FeSiAsP(011) surface in Pnma, no spin by DFT-r2SCAN => specific surface energy 1.3 J/m2
Ta2O5 in Pnma by DFT-r2SCAN => crystal density 7.51 g/cm^3, ΔE vs. competing phases 46 meV atom⁻¹, energy of cohesion 7.35 eV per atom [measured: Ta2O5 (orthorhombic): density = 8.27 g/cm³; Ta2O5 (rhombic): cohesive energy = 7.1745 eV per atom (0 K)]
NdRhO3 in Pnma by DFT-HSE06 (remark: 4f levels left out) => calculated minimum direct energy gap 2.68 eV, calculated electronic band gap Eg with SOC included 2.64 eV
PbO in I41/a, (101) surface by DFT-r2SCAN (remark: on (101), nearest to O) => DFT-r2SCAN reaction barrier for H2 dissociation starting from the free molecule and clean surface 0.48 eV, ΔE‡_diss(H2*, r²SCAN) 0.58 eV, r²SCAN transition state energy for dissociative chemisorption of H2 0.48 eV